Calculated properties

AlBAs2 (space group P-4m2), biaxially strained by -1.5% in the (001) plane
functional: HSE06 hybrid DFT
strain normal to the (001) plane: 0.956 %

Zn3Zr2TiN6 (space group C2/m)
functional: r2SCAN meta-GGA
lowest optical phonon at the zone centre (negative if imaginary): -140.4 cm⁻¹